First-principles data

formula & space group & case & method & theoretical E$_{g}$ (direct) [eV] & experiment \\
\hline
ilmenite CdSnO$_{3}$ & - & - & PBE0@PBE & 3.507 & band gap = 3.07 eV (ilmenite) \\
Si & - & (111) facet, film thickness: 18.8 Å, termination: H & GGA-PBEsol & 1.570 & bulk Si (diamond, Fd-3m): smallest direct gap = 3.4 eV (approximate) \\
tetragonal scheelite BiVO$_{4}$ & I4$_{1}$/a, No. 88 & (001) facet, 5.8 Å thick layer & PBE+U & 2.762 & - \\
SnSSe & C2/m, No. 12 & 2D form, 1 monolayer & RPBE+D3 & 1.161 & - \\
fluorite-type SrF$_{2}$ & - & (111) facet, 13.3 Å thick layer & HSE & 8.314 & - \\
ordered AlP$_{0.5}$As$_{0.5}$ & R3m, No. 160 & (11$\bar{2}$0) facet, 13.8 Å thick layer & HSE & 1.950 & - \\
ZnSiN$_{2}$ & R3m, No. 160 & (11$\bar{2}$0) facet, 6.1 Å thick layer & HSE06@PBE & 2.856 & - \\
PbSnSSe & R3m & (11-20) surface, 4.3 Å film & GGA-PBE & 1.531 & - \\